When AgPt₂Se₃ (space group P-3m1) is calculated with r²SCAN, the low-frequency dielectric constant is 29.2.

We ran r²SCAN on orthorhombic bismuth metasilicate (space group Cmc2₁) and found that its low-frequency dielectric constant is 34.8. Experimentally, it has a static permittivity of 30 (orthorhombic).

We ran r²SCAN on arsenopyrite-type RuSbS and found that its low-frequency dielectric constant is 26.8.

When Sr₃GeO (space group Imma) is calculated with r²SCAN and r²SCAN+rVV10, the low-frequency dielectric constant is 28.2.

When LiErO₂ (space group P2₁/c) is calculated with r²SCAN, the low-frequency dielectric constant is 13.1.

When LaCuTeSe (space group P2₁/c) is calculated with r²SCAN and r²SCAN+rVV10, the low-frequency dielectric constant is 21.0.

We ran r²SCAN and PBEsol+U on La6MnGe2S14 (space group P3) and found that its low-frequency dielectric constant is 17.4.

When Ba₃SnP₃ (space group P2₁/c) is calculated with r²SCAN and r²SCAN+rVV10, the low-frequency dielectric constant is 25.4.

When Al2SiTe (space group I-42d) is calculated with r²SCAN and r²SCAN+rVV10, the low-frequency dielectric constant is 11.9.

When Ca₃SnF₂ (space group Cmcm) is calculated with r²SCAN, the low-frequency dielectric constant is 21.6.

When K2PdSe2 (space group Immm) is calculated with r²SCAN and r²SCAN+rVV10, the low-frequency dielectric constant is 9.0.

When SrZr₄(PO₄)₆ (space group R-3) is calculated with r²SCAN, the low-frequency dielectric constant is 10.9.

We ran r²SCAN and r²SCAN+rVV10 on RuBi4Br2 (space group C2/m) and found that its low-frequency dielectric constant is 17.5.

When orthorhombic terbium chromite is calculated with r²SCAN+U and HSE06, the low-frequency dielectric constant is 15.6.

When KBiO₂ (space group C2/c) is calculated with r²SCAN, the low-frequency dielectric constant is 12.4.

We ran r²SCAN on Zn₂Sn₃O₈ (space group C2/m) and found that its low-frequency dielectric constant is 11.7.